Simulation summary

Q: What does r2SCAN give for a single Ge impurity in organosilicate low-k glass (SiCOH) with one methyl group for each three Si (average of the lowest-energy sites of the cells) (remark: not checked against measurements; the glass is a bond-switching model)?
A: The transition level above valence band (+2/+1) is 1.83 eV and the transition level above valence band (+1/0) is 2.00 eV.

Task: estimate the PBEsol on r2SCAN geometries result for an Mo atom inserted into amorphous TeO₂ (average of the lowest-energy sites of the cells) (remark: not checked against measurements; a learned potential made the glass; a charge between them is left out, as it didn't stay on the guest).
Answer: transition level above valence band (+4/0) 1.16 eV